Within r2SCAN with spin–orbit coupling, CdO (Fm3̄m) (remark: The undoped crystal's own electrons and holes change the coefficient by 10 μV/K or more up to 10¹⁹ per cm³ at 300 K, up to 10²⁰ at 600 K and up to 10²¹ at 900 K, and the second set's often at heavier doping and lower temperature too. Those values, of which some even have their sign reversed, hang on the gap, and on giving electrons and holes the same relaxation time. r2SCAN usually makes a gap too narrow. HSE06 gives these bands a gap of 0.88 eV) is found to have a thermoelectric power of the undoped crystal at room temperature with density-of-states scattering of -117 μV K⁻¹, a thermoelectric power of the undoped crystal at 600 K with density-of-states scattering of -77 μV K⁻¹ and a thermoelectric power of the undoped crystal at 900 K with density-of-states scattering of -64 μV K⁻¹.

Within HSE06 with spin–orbit coupling, holes in CdGa4Sb4S (R3m) is found to have a S (300 K, doping 1e+18 cm⁻³) of 311 μV K⁻¹, a S (300 K, doping 1e+19 cm⁻³) of 128 μV K⁻¹ and a S (300 K, doping 1e+20 cm⁻³) of 33 μV K⁻¹.

Au₂BaSSe₃Si (P1) was studied in r2SCAN+rVV10 and r2SCAN (remark: signs depend on the cell's orientation), where its e31 equals -0.03 C/m2, its e32 equals 0.03 C/m2, its e33 equals 0.07 C/m2, its e34 equals -0.02 C/m2, its e35 equals 0.06 C/m2 and its e36 equals 0.09 C/m2.

Within HSE06 with spin–orbit coupling, mobile holes (h⁺) in AsGa₃SeTe₂ (Cm) is found to have a S (900 K, doping 1e+18 cm⁻³) of 618 μV K⁻¹, a S (900 K, doping 1e+19 cm⁻³) of 422 μV K⁻¹, a S (900 K, doping 1e+20 cm⁻³) of 238 μV K⁻¹ and a S (900 K, doping 1e+21 cm⁻³) of 97 μV K⁻¹.